r²SCAN (on a learned potential's structures, which DFT didn't relax again where its forces were small, with any size correction from that potential's own relaxations) run on NaTaB2O6 in No. 148, ion: H, by: interstitial, directions: 3 (remark: here with no correction for the supercell's size) finished: 3D percolation barrier for interstitial H migration = 1.01 eV
r²SCAN (on a learned potential's structures, which DFT didn't relax again where its forces were small, with any size correction from that potential's own relaxations) run on Ba3AcMnFeTi2O12 in I41/amd, ion: H, by: interstitial, directions: 3 finished: 3D percolation barrier for interstitial H migration = 0.4 eV
r²SCAN (on a learned potential's structures, which DFT didn't relax again where its forces were small, with any size correction from that potential's own relaxations) run on ZnBa3O4 in No. 167 finished: 3D percolation barrier for interstitial H migration = 0.75 eV
r²SCAN+U (on a learned potential's structures, which DFT didn't relax again where its forces were small, with any size correction from that potential's own relaxations) run on scheelite-type VLuO4 in No. 88, ion: H, by: interstitial, directions: 3 finished: 3D percolation barrier for interstitial H migration = 0.58 eV
r²SCAN (on a learned potential's structures, which DFT didn't relax again where its forces were small, with any size correction from that potential's own relaxations) run on Ti2CrFeAc2Ba2O12 in No. 122, ion: H, by: interstitial, directions: 3 finished: 3D percolation barrier for interstitial H migration = 0.31 eV